Calculated properties

Q: What does LDA give for substitutional Fe on the Zn site (site 1 of 2) in Cd2Zn3Se5 [Cm] (substituted fraction x = 1/9) (remark: doubtful: the moment doesn't fit the electron count, so bands are partly filled on this k-mesh)?
A: The net magnetic moment of the simulation cell (spin only) is 4.111 Bohr magnetons and the largest local spin magnetic moment μ_spin is 3.425 Bohr magnetons.

Q: What does OFR2 give for substitutional N on the O site in SrRuOsO6 [P312] (N doping level: 2.78%) (remark: doubtful)?
A: The net magnetic moment of the simulation cell (spin only) is 1 Bohr magnetons and the largest local spin magnetic moment μ_spin is 1.337 Bohr magnetons.

Q: What does r²SCAN give for a neutral Tl vacancy defect in LiTl2GaF6 [P-3m1] (30-atom supercell)?
A: The net magnetic moment of the simulation cell (spin only) is 1 Bohr magnetons and the largest local spin magnetic moment μ_spin is 0.323 Bohr magnetons.

Q: What does r²SCAN give for substitutional Sn on the Al site (site 2 of 2) in InAl2N3 [R3] (substituted fraction x = 1/8) (remark: doubtful)?
A: The net magnetic moment of the simulation cell (spin only) is 0.125 Bohr magnetons and the largest local spin magnetic moment μ_spin is 0.031 Bohr magnetons.

Task: estimate the vdW-DF-C09 result for a neutral O vacancy (next to 1 Ir) in La6IrO12 [R-3] (38-atom cell).
Answer: net magnetic moment of the simulation cell (spin only) 4 Bohr magnetons and largest local spin magnetic moment μ_spin 1.146 Bohr magnetons

Task: estimate the PBEsol result for substitutional vanadium on the Ge site in zirconium germanate (ZrGeO4) [I41/a] (substituted fraction x = 1/8).
Answer: net magnetic moment of the simulation cell (spin only) 1 Bohr magnetons and largest local spin magnetic moment μ_spin 0.749 Bohr magnetons

Q: What does LDA+U give for substitutional B on the C site in HgZnC4N4Se4 [I-4] (substituted fraction x = 1/8)?
A: The net magnetic moment of the simulation cell (spin only) is 1 Bohr magnetons and the largest local spin magnetic moment μ_spin is 0.174 Bohr magnetons.

Task: estimate the r²SCAN+rVV10 result for substitutional Na on the Ta site in nickel tantalate (NiTa2O6) [P42/mnm] (substituted fraction x = 1/8).
Answer: net magnetic moment of the simulation cell (spin only) 4 Bohr magnetons and largest local spin magnetic moment μ_spin 1.001 Bohr magnetons

Task: estimate the LDA+U result for substitutional Ti on the Ta site in Li2TaBiO6 [R3] (substituted fraction x = 1/4).
Answer: net magnetic moment of the simulation cell (spin only) 0.998 Bohr magnetons and largest local spin magnetic moment μ_spin 0.162 Bohr magnetons

Task: estimate the LAK result for Cl substituting for O (6-fold site) in Ba3SrNb2O9 [P-3m1] (1 in 18) (remark: doubtful).
Answer: net magnetic moment of the simulation cell (spin only) 0.365 Bohr magnetons and largest local spin magnetic moment μ_spin 0.225 Bohr magnetons

Task: estimate the r²SCAN+rVV10 result for Fe substituting for Cu in CuWO3F2 [P21/m] (1 in 4).
Answer: net magnetic moment of the simulation cell (spin only) 7 Bohr magnetons and largest local spin magnetic moment μ_spin 3.998 Bohr magnetons

Q: What does PBEsol give for substitutional Sb on the Se site (site 2 of 5) in Cd2Hg8S5Se5 [Cm] (Sb doping level: 10%) (remark: doubtful)?
A: The net magnetic moment of the simulation cell (spin only) is 0.105 Bohr magnetons and the largest local spin magnetic moment μ_spin is 0.026 Bohr magnetons.

Q: What does PBEsol give for In substituting for V in CaV2O6 [C2/m] (1 in 6) (remark: doubtful)?
A: The net magnetic moment of the simulation cell (spin only) is 2 Bohr magnetons.

Q: What does r²SCAN give for a neutral Si vacancy (site 2 of 5) in GeSi5 [Cc] (72-atom cell) (remark: doubtful: the moment doesn't fit the electron count, so bands are partly filled on this k-mesh)?
A: The net magnetic moment of the simulation cell (spin only) is 1 Bohr magnetons and the largest local spin magnetic moment μ_spin is 0.175 Bohr magnetons.

Q: What does r²SCAN give for substitutional Ru on the Y site in monoclinic yttrium niobate (substituted fraction x = 1/4)?
A: The net magnetic moment of the simulation cell (spin only) is 5 Bohr magnetons and the largest local spin magnetic moment μ_spin is 3.620 Bohr magnetons.

Task: estimate the r²SCAN+rVV10 result for substitutional Ta on the Se site (site 1 of 2) in γ-gallium selenide (Ta doping level: 7.14%).
Answer: net magnetic moment of the simulation cell (spin only) 1 Bohr magnetons and largest local spin magnetic moment μ_spin 0.780 Bohr magnetons

Task: estimate the r²SCAN result for Br substituting for Cl in K4MnCl6 [Im-3m] (1 in 18).
Answer: net magnetic moment of the simulation cell (spin only) 15 Bohr magnetons and largest local spin magnetic moment μ_spin 4.574 Bohr magnetons

Task: estimate the r²SCAN result for substitutional Li on the Ge site in double perovskite MgLa2GeO6 (substituted fraction x = 1/4).
Answer: net magnetic moment of the simulation cell (spin only) 3 Bohr magnetons and largest local spin magnetic moment μ_spin 0.375 Bohr magnetons

Q: What does PBEsol give for substitutional O on the F site in strontium hydride fluoride (SrHF) [P4/nmm] (substituted fraction x = 1/8) (remark: doubtful: the moment doesn't fit the electron count, so bands are partly filled on this k-mesh)?
A: The net magnetic moment of the simulation cell (spin only) is 0.531 Bohr magnetons and the largest local spin magnetic moment μ_spin is 0.047 Bohr magnetons.

Task: estimate the r²SCAN result for substitutional Pb on the Au site (site 2 of 2) in TlAu3O6 [C2/m] (substituted fraction x = 1/9).
Answer: net magnetic moment of the simulation cell (spin only) 1 Bohr magnetons and largest local spin magnetic moment μ_spin 0.205 Bohr magnetons

Q: What does MS-PBEl give for substitutional Zn on the Al site (site 2 of 2) in Ga3Al4N7 [R-3m] (Zn doping level: 25%) (remark: doubtful: the moment doesn't fit the electron count, so bands are partly filled on this k-mesh)?
A: The net magnetic moment of the simulation cell (spin only) is 0.805 Bohr magnetons and the largest local spin magnetic moment μ_spin is 0.297 Bohr magnetons.

Task: estimate the LDA result for a neutral S vacancy (site 1 of 5) in W3MoS5Te3 [P3m1] (36-atom cell).
Answer: net magnetic moment of the simulation cell (spin only) 0.003 Bohr magnetons and largest local spin magnetic moment μ_spin 0.001 Bohr magnetons

Task: estimate the vdW-DF-C09 result for a neutral In vacancy defect (next to 1 Ga and 3 Te) in InGaSeTe [R3m] (32-atom supercell) (remark: doubtful: the moment doesn't fit the electron count, so bands are partly filled on this k-mesh).
Answer: net magnetic moment of the simulation cell (spin only) 0.629 Bohr magnetons and largest local spin magnetic moment μ_spin 0.175 Bohr magnetons

Task: estimate the r²SCAN+D3(BJ)-ATM result for a neutral Se vacancy defect (site 7 of 9) in Hf3Zr2SSe9 [P3m1] (45-atom supercell) (remark: doubtful).
Answer: net magnetic moment of the simulation cell (spin only) 0.158 Bohr magnetons and largest local spin magnetic moment μ_spin 0.017 Bohr magnetons